CuNa2CsS2 in I4/mmm, No. 139
functional: SevenNet-0 (machine-learned potential)
average volume per atom: 28.3 Å^3/atom

InNiCoSb in Pmma, No. 51
functional: vdW-DF-cx
average volume per atom: 17.1 Å^3/atom

VZrHfTeSe5 in P1, No. 1
functional: rVV10
average volume per atom: 25.2 Å^3/atom

AlCoIrV in F-43m, No. 216
functional: GGA-PBEsol
average volume per atom: 12.7 Å^3/atom

V2Nb in P63/mmc, No. 194
functional: r²SCAN
average volume per atom: 15.1 Å^3/atom

Cd6Zn3HgSe2Te8 in Pm
functional: GGA-PBEsol
average volume per atom: 31.0 Å^3/atom

Ni3AuSn6 in C2/m
functional: PET-OMat-S (machine-learned potential)
average volume per atom: 20.5 Å^3/atom

VMoSi in P-62m
functional: BEEF-vdW
average volume per atom: 14.2 Å^3/atom